Relaxed structures from a DFT study of interstitial C near the interface of SiO2 on 4H-SiC(11-20)

They can include metastable forms and reference structures, such as a clean host or a free molecule. Learned potentials proposed many of the starting structures, and made any amorphous part.

A periodic cell (C81H4O57Si106, charge -1, net moment 1 μB), relaxed in r2SCAN:
248
Lattice="10.6618 0 0 0 10.0772 0 0.455 0.5969 26.1351" pbc="T T T"
C 2.746 2 0.555
C 6.301 4.34 0.645
Si 6.296 7.624 0.634
Si 2.757 0.075 0.665
Si 6.364 2.33 0.663
Si 0.923 2.576 0.724
Si 4.564 5.077 0.703
C 4.531 6.985 0.667
C 6.317 9.571 0.738
C 0.906 4.459 0.808
Si 9.882 5.236 0.797
C 10.021 7.11 0.761
C 1.043 9.424 0.801
Si 8.084 0.028 0.917
Si 1.138 7.571 0.915
C 8.083 1.851 1.006
Si 3.661 2.577 2.178
C 3.674 4.46 2.246
Si 7.203 5.064 2.228
C 7.219 7.001 2.198
C 3.634 9.522 2.244
Si 0.101 0.066 2.285
C 5.416 1.926 2.261
C 0.128 1.956 2.289
Si 9.045 2.63 2.313
C 9.005 4.52 2.308
Si 1.895 5.072 2.301
Si 3.695 7.618 2.266
Si 9.025 7.627 2.276
Si 5.412 10.123 2.283
C 1.96 6.942 2.396
C 9.017 9.486 2.367
C 2.788 1.967 3.766
C 8.114 1.978 3.841
Si 1.016 2.584 3.816
Si 6.327 2.581 3.784
C 1.006 4.466 3.84
C 6.331 4.472 3.791
Si 4.559 5.101 3.788
Si 9.894 5.115 3.84
C 4.588 7.003 3.797
C 9.902 7 3.829
Si 6.359 7.622 3.78
C 1.012 9.513 3.819
C 6.335 9.509 3.816
Si 2.779 10.151 3.792
Si 8.11 10.157 3.848
Si 1.018 7.623 3.854
C 5.451 1.97 5.341
Si 3.677 2.594 5.315
C 3.678 4.485 5.338
Si 7.23 5.112 5.332
C 7.239 7.006 5.331
Si 3.686 7.634 5.334
C 3.673 9.524 5.336
Si 5.45 10.151 5.343
C 0.119 1.969 5.357
Si 9.004 2.599 5.367
C 9.007 4.485 5.369
Si 1.902 5.113 5.361
C 1.909 7.008 5.379
Si 9.012 7.636 5.354
C 9.004 9.524 5.375
Si 0.119 10.153 5.354
C 2.787 1.98 6.864
C 8.114 1.98 6.901
Si 1.01 2.603 6.89
Si 6.338 2.603 6.88
C 1.014 4.491 6.9
C 6.344 4.492 6.878
Si 4.569 5.122 6.874
Si 9.9 5.125 6.893
C 4.574 7.017 6.87
C 9.905 7.019 6.892
Si 1.019 7.643 6.901
Si 6.349 7.641 6.868
C 1.011 9.532 6.892
C 6.34 9.531 6.884
Si 2.787 10.162 6.874
Si 8.116 10.163 6.898
C 5.449 1.989 8.424
C 10.78 1.99 8.436
Si 3.673 2.611 8.404
Si 9.004 2.614 8.43
C 3.684 4.5 8.419
C 9.014 4.502 8.427
Si 1.908 5.131 8.432
Si 7.238 5.132 8.415
C 1.912 7.027 8.432
C 7.242 7.027 8.408
Si 3.688 7.649 8.406
Si 9.017 7.652 8.423
C 3.675 9.538 8.414
C 9.007 9.54 8.43
Si 5.451 10.17 8.417
Si 10.782 10.173 8.427
C 2.781 1.992 9.937
C 4.584 7.031 9.932
Si 6.359 7.66 9.944
C 8.111 1.998 9.965
Si 1.007 2.623 9.977
Si 6.336 2.621 9.968
C 1.024 4.51 9.974
C 6.354 4.509 9.959
Si 4.578 5.137 9.957
Si 9.911 5.142 9.955
C 9.916 7.036 9.956
Si 1.026 7.662 9.965
C 1.007 9.553 9.965
C 6.338 9.55 9.954
Si 2.784 10.176 9.951
Si 8.115 10.179 9.959
C 5.437 2.009 11.511
C 10.767 2.021 11.533
Si 3.664 2.623 11.469
Si 8.996 2.632 11.496
C 3.693 4.505 11.498
C 9.03 4.52 11.488
Si 7.251 5.149 11.493
Si 1.927 5.152 11.511
C 1.925 7.045 11.493
C 7.273 7.046 11.472
Si 3.699 7.654 11.463
Si 9.045 7.676 11.494
C 3.671 9.545 11.488
C 9 9.562 11.491
Si 5.435 10.194 11.486
Si 10.776 10.198 11.503
C 4.641 6.986 12.937
C 2.735 1.989 12.95
C 8.073 1.996 13.022
C 6.374 4.523 13.047
Si 9.949 5.18 13.004
C 9.951 7.063 13.035
Si 1.07 7.693 13.047
Si 6.376 7.689 12.984
C 0.994 9.568 13.032
C 6.296 9.58 13.013
Si 2.757 10.186 13.021
Si 8.074 10.177 13.021
Si 6.323 2.642 13.069
Si 1.017 2.676 13.076
C 1.081 4.573 13.083
Si 4.592 5.108 13.052
Si 3.852 7.641 14.437
Si 3.562 2.56 14.484
Si 8.971 2.688 14.461
C 9.034 4.568 14.504
Si 7.287 5.257 14.525
C 7.257 7.119 14.527
C 3.712 9.483 14.508
C 8.982 9.512 14.496
Si 10.688 10.181 14.524
C 5.349 2.007 14.596
C 10.717 1.998 14.574
C 3.725 4.458 14.649
Si 1.993 5.286 14.645
C 2.07 7.17 14.573
Si 9.016 7.657 14.561
Si 5.436 10.192 14.598
H 8.502 9.892 15.405
H 2.867 2.029 15.671
O 4.763 7.236 15.766
O 3.06 9.442 15.838
O 6.2 9.45 15.84
O 5.474 2.647 15.914
O 0.956 5.03 15.866
O 6.451 4.961 15.886
O 9.691 6.88 15.884
O 0.56 9.457 15.878
O 8.47 2.276 15.977
O 0.36 2.415 15.955
Si 10.008 5.269 15.954
Si 6.296 7.805 15.996
Si 1.771 8.387 16
Si 5.005 4.243 16.074
Si 9.719 2.745 16.944
O 9.599 4.361 17.237
O 1.596 7.629 17.396
O 6.957 7.556 17.45
O 4.446 4.617 17.514
O 9.832 1.953 18.297
Si 7.091 8.353 18.877
O 8.543 9.09 18.948
Si 1.644 7.893 18.994
O 5.734 9.246 18.981
Si 4.704 4.399 19.117
O 3.228 8.139 19.242
O 4.273 2.871 19.381
O 0.545 9.038 19.357
O 6.207 4.659 19.537
O 3.615 0.456 19.64
O 7.808 2.83 19.689
Si 9.306 2.277 19.814
Si 4.349 9.144 19.821
O 3.649 5.363 19.871
O 1.315 6.571 19.87
Si 9.758 9.403 20.012
O 1.863 2.205 20.244
O 7.023 7.459 20.181
Si 3.433 1.881 20.296
O 9.587 0.849 20.508
O 10.285 3.372 20.491
Si 7.14 3.9 20.797
Si 2.416 5.803 20.795
O 7.865 5.328 21.243
Si 1.006 3.11 21.253
O 9.66 8.602 21.41
O 4.603 8.771 21.382
O 1.723 4.536 21.499
Si 7.078 6.663 21.569
O 5.76 3.587 21.696
O 3.872 1.847 21.855
O 8.151 3.138 22.025
O 2.949 6.778 21.982
O 5.566 6.446 22.116
Si 4.359 7.481 22.341
Si 5.138 2.467 22.639
O 0.926 2.351 22.711
O 7.818 7.49 22.747
Si 8.93 8.641 22.849
O 6.203 1.326 22.996
O 8.218 10.012 23.292
Si 8.598 3.724 23.424
O 10.156 4.2 23.619
O 4.364 7.936 23.896
Si 0.766 3.28 24.037
O 7.605 4.913 24.015
O 10.064 8.296 23.982
Si 7.411 1.124 24.062
O 4.633 3.007 24.087
O 2.215 4.001 24.288
O 8.412 2.389 24.355
Si 3.583 3.644 25.105
H 5.425 1.089 25.423
Si 7.759 5.72 25.412
Si 3.921 8.26 25.395
O 0.533 2.642 25.534
O 7.449 7.352 25.517
Si 10.26 8.908 25.452
O 3.845 9.899 25.539
O 4.181 5.089 25.562
O 0.91 9.919 25.581
C 6.458 1.15 25.734
O 9.337 5.483 25.72
O 2.429 7.667 25.718
O 9.085 9.984 25.707
H 1.878 5.453 26.067

A periodic cell (C81H4O57Si106), relaxed in r2SCAN:
248
Lattice="10.6618 0 0 0 10.0772 0 0.455 0.5969 26.1351" pbc="T T T"
Si 2.762 0.111 0.646
C 2.744 2.027 0.568
Si 6.343 7.532 0.647
Si 0.92 2.592 0.727
C 6.327 4.498 0.74
Si 4.541 5.121 0.719
C 4.541 7.019 0.669
C 6.238 9.462 0.665
Si 8.118 0.141 0.826
C 0.91 4.48 0.799
Si 9.889 5.261 0.79
C 10.031 7.136 0.751
C 1.046 9.457 0.776
C 8.036 1.908 0.941
Si 1.148 7.608 0.904
Si 6.5 2.701 0.998
C 5.377 1.974 2.236
Si 3.618 2.62 2.184
C 3.664 4.499 2.25
C 7.246 7.043 2.223
C 3.632 9.56 2.232
Si 0.1 0.103 2.263
Si 5.4 0.086 2.259
C 0.11 1.987 2.285
Si 9.018 2.645 2.289
C 9.008 4.548 2.303
Si 1.884 5.107 2.302
Si 7.242 5.156 2.304
Si 3.697 7.652 2.27
Si 9.044 7.675 2.265
C 8.991 9.541 2.303
C 1.962 6.978 2.387
Si 2.768 0.11 3.79
Si 8.11 0.128 3.824
C 2.772 2.002 3.765
C 8.119 2.021 3.846
Si 0.997 2.618 3.821
Si 6.341 2.623 3.829
C 1.003 4.5 3.839
C 6.331 4.511 3.809
Si 4.554 5.139 3.799
Si 9.895 5.148 3.842
C 4.591 7.04 3.793
C 9.902 7.041 3.818
Si 6.358 7.669 3.789
C 1 9.547 3.802
C 6.332 9.559 3.78
Si 1.018 7.657 3.852
C 5.439 2.002 5.34
Si 3.663 2.63 5.321
C 3.674 4.519 5.338
C 7.237 7.046 5.328
Si 3.682 7.667 5.338
C 3.667 9.557 5.325
Si 5.442 10.184 5.336
C 0.114 2.002 5.358
Si 9.002 2.635 5.379
C 9.004 4.522 5.368
Si 1.897 5.146 5.365
Si 7.23 5.151 5.356
C 1.907 7.042 5.373
Si 9.012 7.672 5.352
C 8.997 9.56 5.351
Si 0.113 10.188 5.351
C 2.783 2.01 6.862
C 8.11 2.012 6.903
Si 1.006 2.634 6.897
Si 6.337 2.635 6.893
C 1.012 4.522 6.899
C 6.34 4.523 6.885
Si 4.565 5.154 6.883
Si 9.899 5.158 6.9
C 4.571 7.048 6.867
C 9.902 7.052 6.886
Si 1.016 7.674 6.902
Si 6.345 7.674 6.874
C 1.006 9.562 6.884
C 6.336 9.563 6.869
Si 2.782 10.193 6.875
Si 8.114 10.195 6.891
C 5.445 2.015 8.423
C 10.777 2.017 8.435
Si 3.669 2.638 8.41
Si 9.002 2.642 8.438
C 3.68 4.527 8.419
C 9.011 4.53 8.427
Si 1.905 5.159 8.437
Si 7.236 5.16 8.426
C 1.909 7.054 8.427
C 7.239 7.055 8.405
Si 3.684 7.676 8.409
Si 9.014 7.68 8.425
C 3.672 9.565 8.408
C 9.003 9.568 8.42
Si 5.447 10.197 8.416
Si 10.779 10.2 8.428
C 2.779 2.015 9.936
C 4.582 7.054 9.93
Si 6.356 7.684 9.947
C 6.336 9.574 9.949
C 8.109 2.021 9.966
Si 1.005 2.646 9.982
Si 6.335 2.644 9.974
C 1.022 4.534 9.974
C 6.351 4.532 9.962
Si 4.575 5.16 9.963
Si 9.908 5.166 9.961
C 9.913 7.06 9.953
Si 1.023 7.685 9.966
C 1.004 9.577 9.961
Si 2.781 10.199 9.953
Si 8.113 10.203 9.96
C 5.436 2.028 11.511
C 10.766 2.041 11.534
Si 3.662 2.642 11.473
Si 8.995 2.652 11.502
C 3.69 4.524 11.499
C 9.027 4.54 11.49
Si 1.924 5.171 11.516
Si 7.249 5.168 11.499
C 1.922 7.064 11.49
C 7.271 7.065 11.47
Si 3.696 7.674 11.465
Si 9.042 7.696 11.497
C 3.669 9.564 11.485
C 8.998 9.582 11.488
Si 5.433 10.213 11.489
Si 10.773 10.218 11.507
C 4.64 7.001 12.933
C 2.734 2.005 12.951
C 8.074 2.012 13.025
Si 9.946 5.196 13.01
C 9.947 7.079 13.036
Si 1.067 7.708 13.047
Si 6.375 7.704 12.987
C 0.992 9.583 13.033
C 6.296 9.596 13.013
Si 2.756 10.202 13.023
Si 8.073 10.193 13.024
Si 1.015 2.692 13.082
Si 6.323 2.657 13.073
C 6.372 4.538 13.05
C 1.079 4.588 13.084
Si 4.591 5.124 13.056
Si 3.85 7.654 14.433
Si 3.562 2.57 14.487
Si 8.972 2.699 14.468
C 9.032 4.579 14.51
Si 7.284 5.269 14.532
C 7.254 7.131 14.529
C 3.712 9.495 14.507
C 8.98 9.525 14.498
Si 10.688 10.19 14.532
C 5.349 2.016 14.598
C 10.718 2.007 14.581
Si 1.991 5.298 14.647
C 2.068 7.18 14.564
Si 9.013 7.669 14.567
Si 5.436 10.201 14.604
C 3.724 4.47 14.652
H 8.498 9.906 15.406
H 2.867 2.038 15.673
O 4.755 7.242 15.764
O 3.056 9.453 15.835
O 6.195 9.452 15.848
O 5.477 2.655 15.913
O 0.954 5.041 15.867
O 6.445 4.974 15.893
O 9.687 6.888 15.89
O 0.556 9.452 15.884
O 8.471 2.286 15.984
O 0.363 2.423 15.963
Si 10.006 5.277 15.961
Si 6.288 7.807 15.998
Si 1.774 8.389 15.993
Si 5.003 4.249 16.076
Si 9.721 2.748 16.951
O 9.604 4.364 17.247
O 1.633 7.6 17.378
O 4.442 4.595 17.526
O 6.937 7.531 17.454
O 9.833 1.941 18.299
Si 7.12 8.291 18.891
O 8.586 9.001 18.938
Si 1.702 7.851 18.973
O 5.788 9.217 19.044
Si 4.683 4.322 19.118
O 3.292 8.068 19.221
O 0.613 9.012 19.323
O 4.234 2.796 19.361
O 6.187 4.54 19.563
O 7.775 2.688 19.721
O 3.592 10.462 19.671
Si 9.294 2.19 19.818
Si 4.376 9.095 19.831
O 3.651 5.28 19.909
O 1.351 6.551 19.873
Si 9.816 9.324 19.974
O 1.809 2.179 20.203
O 7.078 7.364 20.185
Si 3.372 1.826 20.278
O 9.616 0.758 20.494
O 10.22 3.301 20.548
Si 7.097 3.759 20.812
Si 2.419 5.756 20.812
Si 0.977 3.071 21.248
O 7.844 5.167 21.262
O 9.755 8.471 21.351
O 4.619 8.714 21.392
O 1.669 4.509 21.503
Si 7.116 6.538 21.557
O 5.716 3.46 21.724
O 3.748 1.822 21.86
O 2.982 6.706 22.012
O 8.069 2.975 22.07
O 5.612 6.407 22.155
Si 4.388 7.431 22.35
Si 5.045 2.354 22.642
O 0.952 2.31 22.712
O 7.965 7.27 22.737
Si 9.015 8.476 22.772
O 6.022 1.104 22.955
O 8.19 9.826 23.098
Si 8.482 3.524 23.491
O 10.037 3.982 23.71
Si 7.319 0.842 23.866
O 4.4 7.933 23.9
Si 0.761 3.207 24.048
O 10.114 8.28 23.966
O 4.616 2.903 24.124
O 7.544 4.744 24.127
O 8.163 2.144 24.349
O 2.2 3.987 24.297
Si 3.58 3.636 25.104
Si 7.789 5.701 25.408
Si 3.953 8.308 25.381
Si 10.263 8.91 25.433
O 7.459 7.334 25.482
O 3.919 9.96 25.527
C 6.492 0.653 25.601
H 5.884 1.575 25.649
O 0.574 2.582 25.553
O 4.247 5.063 25.554
O 0.888 9.946 25.57
O 9.367 5.516 25.688
O 2.459 7.727 25.71
O 9.038 9.95 25.665
H 1.879 5.473 26.055

A periodic cell (C81H4O57Si106, charge -2), relaxed in r2SCAN:
248
Lattice="10.6618 0 0 0 10.0772 0 0.455 0.5969 26.1351" pbc="T T T"
C 6.762 8.997 0.174
Si 8.039 0.267 0.519
Si 6.316 7.334 0.49
C 2.838 2.034 0.63
C 8.174 2.162 0.57
Si 2.849 0.113 0.694
Si 4.561 5.083 0.749
Si 9.879 5.323 0.749
C 4.511 6.968 0.701
C 10.032 7.218 0.695
Si 1.012 2.583 0.782
C 0.908 4.489 0.773
C 1.142 9.468 0.762
Si 6.382 2.547 0.863
C 6.312 4.448 0.857
Si 1.166 7.628 0.879
C 6.27 9.969 0.942
Si 9.008 2.7 2.115
Si 0.067 0.129 2.19
Si 3.673 2.652 2.244
C 7.231 7.03 2.173
Si 8.993 7.773 2.177
C 8.96 9.64 2.189
C 0.115 2.016 2.279
C 3.64 4.519 2.274
C 9.024 4.601 2.277
Si 1.873 5.131 2.292
Si 7.237 5.154 2.305
Si 3.696 7.668 2.274
C 3.61 9.57 2.303
Si 5.329 0.206 2.384
C 5.398 2.061 2.408
C 1.948 6.996 2.388
Si 8.099 0.176 3.72
Si 6.352 7.701 3.726
Si 2.726 0.132 3.797
C 2.751 2.026 3.792
C 8.112 2.072 3.755
Si 0.977 2.646 3.805
Si 6.333 2.677 3.845
C 0.984 4.533 3.835
C 6.33 4.558 3.85
Si 4.556 5.17 3.796
Si 9.878 5.201 3.8
C 4.583 7.065 3.803
C 9.871 7.098 3.776
Si 0.988 7.696 3.82
C 0.965 9.58 3.783
C 6.328 9.587 3.821
Si 5.44 0.14 5.338
Si 10.745 0.141 5.312
Si 3.657 2.654 5.318
Si 8.985 2.669 5.3
C 3.66 4.547 5.343
C 8.993 4.56 5.349
Si 1.884 5.179 5.34
Si 7.222 5.197 5.346
C 7.224 7.087 5.314
Si 3.668 7.702 5.319
Si 8.992 7.721 5.302
C 3.653 9.589 5.34
C 8.972 9.607 5.315
C 0.094 2.034 5.353
C 5.435 2.036 5.381
C 1.889 7.075 5.361
Si 6.334 7.708 6.844
Si 8.097 10.23 6.846
C 2.764 2.04 6.871
C 8.098 2.048 6.871
Si 0.987 2.664 6.873
Si 6.323 2.668 6.887
C 0.996 4.554 6.891
C 6.329 4.559 6.894
Si 4.554 5.185 6.865
Si 9.883 5.191 6.864
C 4.557 7.079 6.865
C 9.884 7.088 6.865
Si 0.998 7.708 6.871
C 0.987 9.595 6.872
C 6.322 9.592 6.886
Si 2.764 10.222 6.86
C 5.43 2.045 8.435
C 10.76 2.047 8.432
Si 3.653 2.666 8.395
Si 8.986 2.672 8.399
C 3.664 4.555 8.415
C 8.997 4.561 8.413
Si 1.889 5.188 8.412
Si 7.222 5.192 8.409
C 1.892 7.085 8.417
C 7.225 7.085 8.399
Si 3.669 7.706 8.387
Si 8.999 7.713 8.39
C 3.655 9.594 8.411
C 8.986 9.601 8.403
Si 5.433 10.227 8.406
Si 10.761 10.23 8.4
C 2.76 2.042 9.935
Si 4.559 5.187 9.94
Si 9.891 5.193 9.933
C 4.567 7.081 9.923
C 9.897 7.088 9.939
Si 1.007 7.713 9.941
Si 6.342 7.712 9.925
Si 2.764 10.226 9.936
Si 8.098 10.231 9.932
C 8.094 2.05 9.952
Si 0.986 2.673 9.964
Si 6.318 2.672 9.96
C 1.004 4.561 9.965
C 6.336 4.561 9.96
C 0.986 9.605 9.955
C 6.32 9.601 9.951
Si 3.681 7.699 11.444
C 5.418 2.053 11.513
C 10.747 2.066 11.536
Si 3.642 2.666 11.456
Si 8.977 2.677 11.479
C 3.672 4.548 11.485
C 9.011 4.566 11.478
Si 1.905 5.195 11.492
Si 7.233 5.194 11.48
C 1.906 7.09 11.479
C 7.257 7.091 11.463
Si 9.027 7.722 11.471
C 3.653 9.589 11.482
C 8.982 9.608 11.478
Si 5.419 10.238 11.476
Si 10.757 10.243 11.49
C 2.711 2.024 12.943
C 4.628 7.025 12.922
C 8.058 2.036 13.018
C 6.355 4.561 13.043
Si 4.574 5.148 13.022
Si 9.926 5.219 12.986
C 9.932 7.102 13.023
Si 1.052 7.731 13.025
Si 6.362 7.728 12.969
C 0.975 9.607 13.032
C 6.282 9.619 13.012
Si 2.74 10.221 13.008
Si 8.061 10.216 13.006
Si 0.993 2.712 13.079
Si 6.305 2.678 13.06
C 1.058 4.61 13.072
Si 3.838 7.672 14.416
Si 3.542 2.588 14.463
Si 8.95 2.721 14.459
C 9.014 4.602 14.498
Si 7.263 5.293 14.516
C 2.055 7.197 14.548
C 7.24 7.153 14.521
Si 9 7.69 14.545
C 3.698 9.514 14.498
C 8.965 9.546 14.49
Si 10.675 10.205 14.531
C 5.329 2.035 14.589
C 10.694 2.025 14.603
C 3.701 4.491 14.612
Si 1.969 5.317 14.617
Si 5.423 10.218 14.595
H 8.476 9.92 15.397
H 2.848 2.081 15.662
O 0.938 5.048 15.848
O 4.741 7.262 15.756
O 3.037 9.472 15.825
O 5.446 2.689 15.905
O 6.414 5.001 15.883
Si 9.991 5.301 15.935
O 9.678 6.913 15.874
O 0.539 9.451 15.886
O 6.175 9.47 15.854
O 8.423 2.33 15.98
O 0.312 2.423 16.009
Si 4.964 4.283 16.013
Si 6.277 7.823 15.989
Si 1.766 8.394 15.975
Si 9.657 2.79 16.963
O 9.575 4.412 17.237
O 4.331 4.634 17.441
O 6.936 7.52 17.442
O 1.667 7.581 17.355
O 9.665 2.035 18.347
Si 1.762 7.845 18.947
Si 7.177 8.189 18.916
Si 4.561 4.314 19.006
O 8.639 8.913 18.95
O 5.875 9.139 19.14
O 3.351 8.066 19.18
O 4.089 2.81 19.277
O 0.68 9.021 19.262
O 6.121 4.441 19.362
O 3.676 10.452 19.636
Si 9.289 2.157 19.925
O 3.686 5.316 19.89
O 1.402 6.567 19.877
Si 4.423 9.066 19.86
O 7.731 2.545 20.045
Si 9.889 9.258 19.96
O 7.189 7.153 20.134
Si 3.318 1.792 20.241
O 1.741 2.098 20.211
O 9.667 0.694 20.467
O 10.193 3.271 20.648
Si 6.889 3.786 20.65
Si 2.448 5.75 20.827
Si 0.98 3.029 21.305
O 7.777 4.954 21.3
O 9.906 8.38 21.305
O 1.7 4.471 21.438
O 4.607 8.677 21.412
Si 7.206 6.431 21.587
O 5.745 3.402 21.712
O 3.727 1.835 21.796
O 3.048 6.648 22.03
O 5.692 6.413 22.163
Si 4.437 7.406 22.411
Si 5.037 2.272 22.62
O 6.053 1.021 22.685
O 1.013 2.291 22.747
O 8.418 2.432 22.689
O 8.162 7.137 22.661
Si 9.124 8.425 22.726
O 8.223 9.753 22.821
Si 7.601 1.11 23.17
O 4.416 7.919 23.926
O 10.174 8.355 23.94
O 4.597 2.801 24.063
O 10.069 3.709 24.089
Si 0.878 3.071 24.179
O 2.28 3.924 24.32
O 7.542 4.409 24.312
Si 8.551 3.092 24.354
O 7.648 1.668 24.693
Si 3.674 3.572 25.152
O 7.238 7.049 25.291
Si 3.984 8.292 25.437
Si 10.392 9.069 25.386
O 4.324 5.016 25.538
Si 7.732 5.512 25.492
O 1.213 9.815 25.471
O 9.588 10.439 25.503
O 0.844 2.366 25.63
O 3.992 9.935 25.584
O 9.341 5.614 25.654
O 2.504 7.658 25.73
H 5.943 2.746 25.912
H 1.912 5.474 26.048

A periodic cell (C81H4O57Si106, charge -2), relaxed in r2SCAN:
248
Lattice="10.6618 0 0 0 10.0772 0 0.455 0.5969 26.1351" pbc="T T T"
Si 6.344 7.643 0.297
C 8.113 2.1 0.508
C 6.385 9.555 0.521
Si 2.832 0.163 0.628
C 2.844 2.083 0.588
C 4.579 7.083 0.64
Si 8.117 0.176 0.684
Si 4.602 5.191 0.722
C 10.222 7.214 0.714
C 1.131 9.515 0.744
Si 1.033 2.637 0.778
Si 6.336 2.731 0.772
C 0.936 4.524 0.771
C 6.331 4.583 0.835
Si 9.905 5.389 0.762
Si 1.272 7.66 0.871
C 7.631 6.985 1.257
Si 5.455 0.144 2.139
Si 9.03 2.722 2.125
Si 0.126 0.14 2.211
Si 3.721 2.675 2.189
C 3.694 4.556 2.242
C 9.059 4.588 2.249
Si 9.031 7.715 2.163
C 3.688 9.611 2.203
C 9.007 9.629 2.205
C 0.13 2.03 2.259
C 5.472 2.026 2.263
Si 1.921 5.159 2.281
Si 7.3 5.271 2.307
Si 3.776 7.707 2.257
C 2.044 7.027 2.374
C 7.381 7.001 2.777
Si 2.808 0.159 3.747
Si 8.122 0.16 3.734
C 2.804 2.053 3.744
C 8.135 2.063 3.717
C 6.33 9.634 3.745
Si 1.018 2.672 3.784
Si 6.349 2.667 3.791
C 1.026 4.55 3.818
C 6.34 4.518 3.828
Si 4.6 5.19 3.787
Si 9.913 5.218 3.778
C 4.58 7.095 3.833
C 9.987 7.101 3.774
Si 1.068 7.702 3.816
C 1.038 9.598 3.765
Si 6.327 7.757 3.916
Si 0.127 0.153 5.293
Si 5.45 0.17 5.291
C 0.127 2.049 5.325
C 5.454 2.047 5.341
Si 3.687 2.681 5.294
Si 9.011 2.689 5.271
C 3.685 4.566 5.331
C 9.015 4.577 5.323
Si 1.913 5.196 5.333
Si 7.23 5.208 5.313
Si 3.679 7.715 5.333
Si 9.016 7.708 5.27
C 3.679 9.606 5.312
C 9.009 9.607 5.293
C 1.921 7.09 5.375
C 7.239 7.101 5.426
Si 2.788 0.162 6.837
Si 8.122 0.16 6.825
C 2.787 2.056 6.845
C 8.122 2.059 6.838
Si 9.9 5.207 6.845
Si 1.01 2.681 6.854
Si 6.343 2.684 6.854
C 1.015 4.568 6.878
C 6.351 4.568 6.881
Si 4.579 5.199 6.855
C 4.58 7.095 6.876
C 9.903 7.101 6.858
Si 1.012 7.718 6.867
Si 6.356 7.722 6.9
C 1.011 9.609 6.858
C 6.343 9.612 6.853
C 5.451 2.06 8.41
C 10.78 2.06 8.413
Si 3.673 2.681 8.375
Si 9.004 2.685 8.375
C 3.682 4.569 8.404
C 9.015 4.574 8.397
Si 1.907 5.202 8.399
Si 7.238 5.204 8.397
C 1.909 7.098 8.415
C 7.245 7.098 8.435
Si 3.685 7.719 8.385
Si 9.017 7.722 8.382
C 3.676 9.609 8.392
C 9.006 9.613 8.386
Si 5.453 10.244 8.38
Si 10.781 10.243 8.385
C 2.779 2.055 9.917
C 8.111 2.062 9.931
Si 1.004 2.686 9.947
Si 6.335 2.685 9.94
Si 4.576 5.2 9.929
Si 9.908 5.206 9.918
C 4.582 7.094 9.923
C 9.915 7.101 9.933
Si 1.023 7.725 9.934
Si 6.358 7.724 9.937
C 1.004 9.618 9.942
C 6.337 9.615 9.935
Si 2.783 10.239 9.919
Si 8.115 10.243 9.914
C 1.021 4.573 9.954
C 6.352 4.572 9.951
Si 3.658 2.678 11.44
Si 3.696 7.711 11.439
C 5.435 2.065 11.496
C 10.764 2.078 11.523
Si 8.993 2.69 11.461
C 3.687 4.56 11.475
C 9.027 4.578 11.465
Si 1.921 5.207 11.48
Si 7.249 5.206 11.47
C 1.921 7.102 11.475
C 7.273 7.103 11.469
Si 9.043 7.733 11.462
C 3.669 9.601 11.47
C 8.998 9.62 11.464
Si 5.435 10.25 11.461
Si 10.774 10.256 11.476
C 2.725 2.034 12.929
C 4.642 7.036 12.918
C 8.074 2.048 13.003
Si 6.32 2.688 13.044
C 6.37 4.571 13.034
Si 4.589 5.159 13.01
Si 9.941 5.231 12.973
C 9.947 7.114 13.015
Si 1.066 7.743 13.017
Si 6.377 7.739 12.966
C 0.99 9.619 13.022
C 6.297 9.63 13.002
Si 2.757 10.231 12.997
Si 8.076 10.227 12.991
Si 1.008 2.724 13.067
C 1.072 4.621 13.061
Si 3.557 2.596 14.448
Si 8.963 2.733 14.445
Si 3.853 7.681 14.413
C 9.028 4.614 14.487
Si 7.277 5.303 14.506
C 2.069 7.207 14.544
C 7.255 7.163 14.514
Si 9.014 7.704 14.533
C 3.713 9.523 14.492
C 8.98 9.56 14.477
Si 10.689 10.217 14.52
C 5.345 2.042 14.576
C 10.706 2.037 14.597
C 3.715 4.499 14.6
Si 1.983 5.326 14.606
Si 5.439 10.225 14.586
H 8.487 9.936 15.381
H 2.863 2.087 15.647
O 0.952 5.056 15.838
O 4.757 7.272 15.754
O 3.05 9.48 15.821
O 6.192 9.477 15.847
O 5.461 2.697 15.893
O 6.427 5.01 15.873
Si 10.007 5.318 15.919
O 9.697 6.929 15.862
O 0.552 9.467 15.877
O 8.431 2.348 15.969
O 0.318 2.433 16.009
Si 4.978 4.289 15.996
Si 6.296 7.829 15.98
Si 1.775 8.405 15.968
Si 9.66 2.814 16.95
O 9.585 4.435 17.226
O 4.339 4.63 17.426
O 6.97 7.51 17.424
O 1.656 7.596 17.351
O 9.643 2.082 18.35
Si 1.764 7.827 18.945
Si 7.201 8.148 18.912
Si 4.561 4.303 18.987
O 8.649 8.892 18.981
O 5.9 9.096 19.127
O 3.347 8.084 19.163
O 3.968 2.856 19.296
O 6.137 4.306 19.312
O 0.673 8.971 19.32
O 3.754 10.471 19.6
Si 4.445 9.057 19.834
Si 9.314 2.142 19.932
O 3.79 5.377 19.886
O 1.443 6.524 19.857
Si 9.884 9.243 20.005
O 7.211 7.079 20.105
O 7.76 2.454 20.189
Si 3.309 1.762 20.257
O 1.714 1.987 20.259
O 9.714 0.695 20.465
Si 6.867 3.716 20.64
O 10.189 3.246 20.712
Si 2.51 5.734 20.805
Si 1.005 2.998 21.312
O 7.757 4.875 21.291
O 1.79 4.411 21.363
O 9.842 8.451 21.39
O 4.622 8.664 21.381
Si 7.226 6.371 21.569
O 5.747 3.33 21.711
O 3.736 1.785 21.807
O 3.072 6.629 22.029
O 5.713 6.401 22.148
Si 4.464 7.401 22.389
O 8.235 7.013 22.622
Si 5.026 2.244 22.659
O 1.018 2.326 22.782
Si 9.065 8.379 22.814
O 6.008 1 22.866
O 8.047 9.604 23.075
Si 7.272 0.727 23.854
O 8.181 2.069 23.866
O 4.451 7.967 23.881
O 4.564 2.893 24.041
O 10.188 8.291 23.965
O 10.081 3.816 24.055
Si 0.88 3.154 24.178
O 2.267 4.01 24.318
O 7.603 4.57 24.466
Si 8.672 3.348 24.762
O 7.146 7.33 25.016
Si 3.669 3.667 25.139
O 6.492 10.603 25.279
Si 4.007 8.367 25.379
Si 10.37 8.958 25.436
O 4.331 5.101 25.526
Si 7.75 5.863 25.536
O 1.007 9.982 25.521
O 3.926 10.009 25.486
O 9.176 10.073 25.504
O 0.786 2.455 25.632
O 9.384 5.713 25.623
O 2.535 7.748 25.654
H 6.012 2.861 25.761
H 1.937 5.514 26.046
